Computed values

rigid-ion Morse (force field) gives a (0001)-oriented surface of ilmenite-type SnZnO3 in R-3 (19.1 Å slab) a surface energy of 0.87 J/m².

PET-MAD-S 1.6 (machine-learned potential) gives a (001)-oriented surface of PdHfSi in Pnma (7.5 Å slab) a surface energy of 2.54 J/m².

PBEsol gives a (110)-oriented surface of SnPbTe2 in P4/mmm (6.4 Å slab) a surface energy of 0.18 J/m².

PET-OMat-S (machine-learned potential) predicts that a (10-10)-oriented surface of breithauptite (NiSb) (3.4 Å slab) has a surface energy of 0.82 J/m².

LDA predicts that a (010)-oriented surface of ordered Hf0.5Zr0.5O2 in Pc (10.5 Å slab) (remark: doubtful: it includes the strain energy of another functional's geometry) has a surface energy of 1.81 J/m².

PBE gives a (001)-oriented surface of MnGe in P2_13 (7.1 Å slab) a surface energy of 1.32 J/m².

PET-OMAD-S (machine-learned potential) predicts that a (001)-oriented surface of VSi2 in Fddd (10.4 Å slab) has a surface energy of 2.18 J/m².

MACE-MPA-0 (machine-learned potential) predicts that a (110)-oriented surface of TaNb2CN2 in I4mm (6.6 Å slab) has a surface energy of 1.39 J/m².

EAM (force field) predicts that the (110) surface of B2 WMo in Pm-3m (6.7 Å film) has a surface energy of 2.39 J/m².

PBE gives a (100)-oriented surface of InLi3 in I4/mmm (6.3 Å slab) a surface energy of 0.59 J/m².

PW91+SOC predicts that a (0001)-oriented surface of Te in P3_121 (4.0 Å slab) (remark: doubtful: it includes the strain energy of another functional's geometry) has a surface energy of 0.34 J/m².

PW91 gives a (001)-oriented surface of rocksalt LiCl (10.3 Å slab) (remark: doubtful: it includes the strain energy of another functional's geometry) a surface energy of 0.12 J/m².

Buckingham (force field) gives a (110)-oriented surface of anatase TiO2 (6.7 Å slab) a surface energy of 2.22 J/m². In the lab, TiO2 (anatase, I41/amd) shows a mean surface energy of 0.7 J/m².

PBE predicts that a (010)-oriented surface of Na4SbVAs4 in I222 (14.0 Å slab) has a surface energy of 0.46 J/m².

revPBE predicts that the (11-20) surface of CaAl2PbSi in P3m1 (4.3 Å film) (remark: doubtful: it includes the strain energy of another functional's geometry) has a surface energy of 0.52 J/m².

PBEsol gives a (010)-oriented surface of AuPtLa2 in Amm2 (7.9 Å slab) a surface energy of 1.07 J/m².